Computed values

Au2RhMg5 (Pbam, orthorhombic) | r2SCAN | Rh 4d PDOS at EF (states/eV/Rh atom) 0.43 | Au 5d PDOS at EF (states/eV/Au atom) 0.034